formula; space group; method; calculated band gap [eV]
TaTiScO6; No. 163; MN15; 6.55